DFT results

[r2SCAN ΔSCF] amorphous mixed oxide of indium, gallium and zinc in the atomic proportions 1:2:1, Ga atom (with a share of the trapped electrons; neighbours O at 1.89, 1.95 and 1.96 Å; nearest metal Ga at 2.49 Å; 2.61 Å from the defect) at interstitial H (charge -1; as a hydroxyl; nearest metals Zn at 2.3 Å, Ga at 2.6 Å, In at 2.7 Å, In at 2.7 Å and In at 2.8 Å) (remark: not checked against measurements; a learned potential made the glass; metals trap two of the electrons, and in HSE06 such forms are almost never as stable as charge +1; includes a lasting rearrangement of the glass; without the cell's charged background, about 0.2 eV higher per unit of positive charge): core-level Ga 2p binding-energy shift (relative to its element's mean in the defect-free film) = 0.04 eV
[r2SCAN ΔSCF on HSE06 geometries] Al2O3 film on the GaN(0001) substrate, Ga atom (bonded to 4 N at 1.85 to 1.98 Å; 3.1 Å from the defect's centre; 4.2 Å into the GaN from the interface at the N face (000-1) of GaN) at a Ga vacancy (charge -2; spin moment 1 μB; 4.2 Å into the GaN from the interface at the N face (000-1) of GaN) in a stack (remark: atoms' shifts narrowly missed their lab check; one small model of the interface; the glass has partly ordered; the mean of any spin-split line): core-level Ga 2p binding-energy shift (relative to the mean line inside the GaN without the defect) = -1.08 eV
[r2SCAN ΔSCF] amorphous Ga-Zn-O with Ga:Zn = 5:1, Ga atom (with a share of the trapped electrons; neighbours O at 1.89, 1.93 and 1.96 Å; H at 2.13 Å; nearest metal Ga at 2.51 Å; 1.59 Å from the defect) at an O vacancy holding one H (charge -1; as H on metal; the missing O was bonded to 3 Ga; nearest metals Ga at 1.6 Å, Ga at 2.1 Å, Ga at 2.2 Å, Zn at 3.2 Å and Ga at 3.6 Å) (remark: not checked against measurements; a learned potential made the glass; metals trap two of the electrons; without the cell's charged background, about 0.2 eV higher per unit of positive charge): core-level Ga 2p binding-energy shift (relative to its element's mean in the defect-free film) = -0.24 eV
[r2SCAN ΔSCF] amorphous In-Ga oxide (In:Ga = 3:1), Ga atom (with a share of the trapped electrons; neighbours O at 1.84, 1.94 and 1.95 Å; nearest metal Ga at 2.56 Å; 1.67 Å from the defect) at an O vacancy (charge 0; the missing O was bonded to 2 In and 2 Ga; nearest metals Ga at 1.5 Å, Ga at 1.7 Å, In at 2.5 Å, In at 2.7 Å and In at 3.6 Å) (remark: not checked against measurements; a learned potential made the glass): core-level Ga 2p binding-energy shift (relative to its element's mean in the defect-free film) = -0.47 eV